When MgSn4Te5 [R-3m] is calculated with PET-MAD-S 1.6 (machine-learned potential), the elastic constant C44 is 32.29 GPa, the Poisson's ratio (Hill average) is 0.268, the longitudinal speed of sound in a polycrystal is 3.355 km/s, the transverse speed of sound in a polycrystal is 1.891 km/s and the elastic Debye temperature is 198.6 K. We ran PBEsol on a 2D sheet of Se6TeTi2 and found that its electron affinity is 5.2 eV. When Br3Cl3Rb2Zr [Fmm2] is calculated with r2SCAN, the formation energy is -2.1 eV per atom. We ran r2SCAN on ordered Sn0.5Ge0.4375Si0.0625 [P1] and found that its lattice constant a is 4.312 Å, its lattice constant b is 7.501 Å and its lattice constant c is 14.83 Å.